Relaxed structures from a DFT study of these cases:
- B on Si's site with added H near the interface of SiO2 on Si(001) (model 2)
- B on Si's site near the interface of SiO2 on Si(001) (model 2)

They can include metastable forms and reference structures, such as a clean host or a free molecule. Learned potentials proposed many of the starting structures, and made any amorphous part.

A periodic cell (BH7O84Si166, charge -2), relaxed in HSE06:
258
Lattice="12.1738 0 0 0 12.1738 0 0.0833 -0.0539 29.9199" pbc="T T T"
H 12.084 8.152 0.065
Si 9.037 6.922 0.22
Si 7.023 10.729 0.556
Si 4.1 5.246 0.681
O 7.827 7.905 0.686
Si 0.926 0.395 0.841
O 8.594 5.548 0.944
Si 10.045 2.996 1.118
O 3.895 6.796 1.084
Si 11.135 7.734 1.109
H 3.521 1.215 1.171
Si 0.004 4.085 1.242
O 2.041 11.418 1.166
Si 4.908 1.741 1.251
Si 10.906 11.625 1.288
O 2.987 9.094 1.898
Si 7.31 8.827 1.963
Si 6.151 0.036 2.234
Si 1.127 2.327 2.312
Si 8.732 4.581 2.262
Si 4.741 3.751 2.378
Si 3.544 7.649 2.434
Si 9.922 1.135 2.505
Si 12.044 6.059 2.483
Si 10.988 9.635 2.488
Si 2.511 10.554 2.474
Si 5.587 8 3.53
Si 6.737 4.261 3.556
Si 9.026 9.176 3.641
Si 4.353 11.486 3.632
Si 7.932 0.646 3.657
Si 2.958 3 3.688
Si 1.794 6.673 3.714
Si 10.27 5.451 3.845
Si 0.634 10.211 3.846
Si 11.648 1.804 3.894
Si 6.132 6.12 4.91
Si 3.682 1.159 4.986
Si 7.309 2.464 5.007
Si 4.944 9.712 5.039
Si 8.495 10.982 5.04
Si 2.394 4.835 5.058
Si 9.639 7.343 5.068
Si 0.049 12.097 5.149
Si 10.973 3.648 5.177
Si 1.227 8.423 5.187
Si 4.295 5.473 6.317
Si 1.901 0.559 6.43
Si 5.49 1.817 6.367
Si 9.112 3.022 6.441
Si 7.855 6.694 6.422
Si 3.11 9.089 6.422
Si 6.708 10.354 6.428
Si 10.338 11.527 6.428
Si 0.623 4.27 6.496
Si 11.506 7.881 6.452
Si 4.895 3.654 7.722
Si 6.093 0.001 7.764
Si 9.731 1.183 7.781
Si 1.262 2.401 7.776
Si 8.502 4.863 7.777
Si 12.152 6.085 7.835
Si 3.692 7.265 7.757
Si 7.283 8.523 7.784
Si 10.952 9.719 7.808
Si 2.499 10.92 7.792
Si 7.909 0.584 9.139
Si 11.589 1.78 9.11
Si 3.088 3.032 9.118
Si 6.692 4.246 9.144
Si 1.851 6.706 9.132
Si 9.112 9.11 9.138
Si 0.647 10.326 9.133
Si 10.319 5.458 9.161
Si 5.474 7.907 9.15
Si 4.3 11.556 9.161
Si 3.684 1.21 10.512
Si 7.269 2.391 10.501
Si 10.942 3.593 10.457
Si 2.478 4.866 10.458
Si 6.116 6.097 10.496
Si 9.73 7.309 10.505
Si 1.266 8.527 10.526
Si 4.873 9.727 10.53
Si 8.517 10.934 10.499
Si 0.044 12.148 10.499
Si 0.622 4.229 11.743
Si 9.111 2.975 11.82
Si 4.301 5.482 11.842
Si 11.569 7.933 11.833
Si 10.375 11.521 11.827
Si 1.873 0.575 11.881
Si 5.464 1.822 11.932
Si 7.921 6.732 11.883
Si 3.077 9.122 11.94
Si 6.702 10.339 11.874
Si 1.281 2.461 13.137
Si 8.499 4.823 13.125
Si 12.202 6.059 13.066
Si 9.717 1.134 13.183
Si 4.877 3.696 13.261
Si 3.724 7.265 13.255
Si 7.347 8.582 13.28
Si 11.016 9.755 13.252
Si 2.456 10.944 13.335
Si 6.024 12.114 13.267
Si 11.604 1.802 14.405
Si 10.37 5.401 14.364
Si 1.842 6.515 14.452
Si 7.879 0.51 14.567
Si 2.968 3.276 14.579
Si 6.735 4.313 14.594
Si 9.21 9.197 14.638
Si 5.567 7.855 14.653
Si 0.621 10.33 14.713
Si 4.26 11.515 14.766
B 2.318 4.923 15.572
Si 11.013 3.606 15.746
Si 9.625 7.148 15.723
Si 7.394 2.427 15.819
Si 12.172 0.138 15.948
Si 3.627 1.373 15.885
Si 1.21 8.324 15.878
Si 6.512 6.185 16.022
Si 4.835 9.532 16.135
Si 8.516 10.983 16.113
O 8.15 6.691 16.257
Si 3.837 5.823 16.609
Si 0.762 4.507 16.732
Si 11.609 7.274 17.049
Si 5.529 2.013 17.145
Si 9.361 2.62 17.107
Si 10.122 0.3 17.165
Si 3.18 8.069 17.208
Si 1.792 0.92 17.289
O 0.067 5.831 17.459
H 6.333 6.034 17.482
Si 6.756 9.983 17.5
O 5.326 3.376 17.994
O 5.925 0.874 18.234
H 2.167 11.955 18.167
Si 1.477 3.043 18.38
Si 4.196 4.455 18.466
O 11.378 7.958 18.51
O 9.136 3.37 18.585
O 2.992 8.368 18.84
O 2.92 3.546 18.964
O 10.035 10.143 19.011
Si 6.004 11.627 18.966
Si 7.331 8.492 19.349
Si 10.528 11.654 19.3
O 8.862 7.886 19.391
Si 10.297 8.627 19.462
O 6.268 7.286 19.601
O 4.537 11.319 19.602
O 0.451 3.044 19.659
O 4.828 5.083 19.834
O 12.08 11.709 19.82
Si 8.918 3.213 20.174
O 7.025 11.741 20.23
Si 2.909 8.265 20.439
O 7.933 1.976 20.467
H 7.216 9.349 20.549
O 9.642 0.004 20.56
Si 5.345 6.393 20.584
O 2.348 0.03 20.78
O 10.329 2.91 20.896
O 8.243 4.483 20.935
O 1.421 7.841 20.924
O 10.992 8.709 20.917
Si 3.635 11.223 20.921
Si 8.141 0.456 20.958
O 4.048 7.266 21.036
Si 0.766 -0.015 21.119
Si 11.923 2.829 21.075
O 3.148 9.709 21.116
O 0.23 1.402 21.66
Si 12.179 7.936 21.684
O 11.627 6.431 21.844
O 6.228 5.889 21.87
O 0.13 3.915 22.201
Si 7.312 4.745 22.24
O 4.513 11.606 22.223
O 0.613 11.096 22.307
H 7.996 0.33 22.413
O 6.606 3.354 22.715
Si 11.964 5.3 22.922
O 0.127 8.693 23.125
O 8.202 5.2 23.535
Si 12.212 10.255 23.529
O 4.97 1.516 23.682
O 1.087 5.79 23.735
Si 4.588 12.129 23.733
O 10.691 10.752 23.802
Si 6.084 2.606 24.046
O 10.772 5.241 23.998
O 3.149 11.911 24.44
Si 9.365 4.775 24.581
O 5.7 11.362 24.608
O 9.478 3.165 24.742
O 8.19 10.597 24.785
O 7.271 1.845 24.863
O 0.949 10.514 24.854
O 5.403 3.714 24.995
O 3.188 5.235 25.016
O 5.58 6.326 24.954
O 6.298 8.85 24.968
Si 9.701 11.085 25.027
O 9.606 0.524 25.234
Si 1.603 5.406 25.193
Si 6.705 10.363 25.349
Si 8.78 1.902 25.453
Si 4.701 5.069 25.464
Si 2.363 10.984 25.489
O 0.944 3.98 25.636
Si 6.003 7.571 25.886
O 3.269 9.707 25.899
O 9.137 5.465 26.039
O 1.237 6.618 26.208
O 10.288 10.187 26.236
O 2.885 2.453 26.548
Si 1.358 2.912 26.785
O 7.318 7.22 26.755
O 0.428 1.563 26.855
O 4.795 7.877 26.913
O 2.12 11.763 26.881
O 8.748 2.204 27.039
O 6.641 10.526 26.979
O 4.712 5.1 27.081
H 3.599 2.615 27.17
Si 8.236 6 27.273
Si 3.696 8.983 27.288
O 11.992 8.503 27.508
Si 1.058 7.425 27.598
Si 11.105 9.877 27.58
Si 0.884 0.228 27.688
O 7.274 4.776 27.75
O 2.392 8.288 27.939
O 11.989 11.206 27.86
O 5.399 2.881 28.094
Si 5.739 4.472 28.139
O 1.158 3.692 28.168
O 5.474 0.262 28.293
O 4.409 10.017 28.323
Si 5.819 10.839 28.368
O 9.279 0.151 28.535
O 9.105 6.556 28.528
Si 8.853 1.711 28.557
O 0.887 6.272 28.739
O 9.989 9.789 28.771
Si 5.834 1.644 29.062
O 1.26 0.719 29.186
O 7.426 1.794 29.301
Si 1.286 4.79 29.324
O 9.835 2.65 29.427
O 5.45 5.11 29.583
Si 9.385 11.087 29.613
O 2.847 4.749 29.799
